Calculations on a C atom (bonded to 2 H and 2 C) of intact adsorbed EtCOOH on Mo(110) surface with a 1/2 ML (2×1) oxygen overlayer in threefold sites (at a coverage of 0.89/nm²) with r²SCAN on r²SCAN+rVV10 geometries yield a ground-state QTAIM charge of C of 0.07 e, a C Bader charge (core-hole state, incl. hole charge) of -1.08 e and an adsorbate Bader electron gain in the core-hole state (overstates charge transfer) of 0.49.
Calculations on the unimolecular decomposition of CF$_{3}$CH$_{2}$OH(g) to OCH$_{2}$CF$_{3}$(g) and H(g) (parent molecule: 2,2,2-trifluoroethanol) with B2GP-PLYP-D3(BJ)//ωB97X-D3(BJ) (remark: not checked against measurements) yield a bond dissociation energy at 0 K of 4.44 eV.
Calculations on SiF$_{2}$ on an initially clean (111) surface of CoSi$_{2}$, topmost layers Si-Co-Si (associative (non-dissociative) adsorption at 0.91 nm⁻²) with r²SCAN+rVV10 yield a surface distortion energy of 0.16 eV, a distortion energy of the adsorbate, E$_{dist}$,ads of 0.01 eV, an interaction energy of the deformed adsorbate and surface of -2.93 eV, an adsorption energy contribution from nonlocal vdW correlation of -0.22 eV, an adsorption ΔZPE of 0.06 eV and a maximum harmonic frequency of the adsorbate of 911 cm-1.
With DFT-LDA, we obtain for polar orthorhombic (Pca21) ZrO2 with Al on 6.25% of the cation sites and compensating vacancies on 1.56% of the O sites ((111) film at +1% biaxial strain, one quasi-random Zr30Al2O63 cell, single domain, axis 1 the long one and 3 along the polarization as counted from fluorite) (remark: not checked against measurements) a stiffness tensor element c$_{44}$ of 59 GPa, a stiffness tensor element c$_{55}$ of 47 GPa and a stiffness tensor element c$_{66}$ of 90 GPa.